First-principles data

hexagonal Bi2Cs4KRb (P-62m) / DFT-PBEsol / computed band gap 0.00 eV